{"formula": "CoCuSn6", "sg": "R-3, no. 148", "xc": "PBEsol", "ΔHf [eV atom⁻¹]": 0.02}
{"formula": "TaCr2Mo8", "sg": "C2/m, no. 12", "xc": "PBEsol", "ΔHf [eV atom⁻¹]": 0.02}
{"formula": "thortveitite (Sc2Si2O7)", "case": "under 3 GPa pressure", "xc": "mBJ", "hole effective mass (harmonic mean over directions) [m0]": 4.015}
{"formula": "Ni4AgPdSn8", "sg": "C2/m", "xc": "HSE06", "calculated Eg [eV]": 0.00}